{"formula": "(NO2)H3F4", "sg": "P1, #1", "xc": "the Bethe-Salpeter equation for an X-ray absorption spectrum (on r²SCAN's bands)", "N K-edge XANES first-peak cross section (BSE) [Mb]": 15.399}
{"formula": "NH3F", "sg": "R-3m", "xc": "the Bethe-Salpeter equation for an X-ray absorption spectrum (on r²SCAN's bands)", "N K-edge XANES first-peak cross section (BSE) [Mb]": 5.555}